- SrZrN2 (R-3m): r2SCAN incompressibility 162 GPa
- MgVO3 (Cmcm): spin-polarised G0W0 from HSE06 (with r²SCAN+U's spin-orbit coupling added) CBM spin splitting (G0W0+SOC, HSE06 starting point) 0.00 eV, G0W0(HSE06) quasiparticle gap including SOC 5.20 eV, E(lowest empty d) − E_CBM (G₀W₀/HSE06 + SOC) 0.00 eV
- Ca3SbN (Pm-3m): diffusion Monte Carlo on cohesion (with LDA's fixed nodes, against r²SCAN) diffusion Monte Carlo correction to the cohesive energy -0.23 eV per atom
- pyrochlore Sc2Si2O7 (Fd-3m): HSE06 net magnetization 0.00 μB per atom
- beta-ZrSi (Cmcm): r2SCAN incompressibility 150 GPa
- RhSnTe (P21/c): r2SCAN net magnetization 0.00 μB per atom
- K2NaAlO3 (C2/m): HSE06 calculated Eg 4.53 eV
- K2MgH4 (I4/mmm), (001) surface: r2SCAN valence band maximum below the vacuum level 3.82 eV
- K2ZrGe2O7 (C2/c), (113) surface: r2SCAN surface energy γ 1.09 J m⁻²
- Cd3Zn2TeSe4 (Imm2), (100) surface: r²SCAN+rVV10 surface energy γ 0.43 J m⁻²
- Sc2Ir (Fd-3m): r2SCAN cell volume per atom 19.2 A^3/atom
- Mn4Fe2Ga3 (C2/m): r2SCAN net magnetization 0.66 μB per atom